Simulation summary

* half-Heusler MnNiSb: DFT-PBEsol net magnetization 1.3 μB per atom [measured: saturation moment per atom = 1.28 μB (C1b)]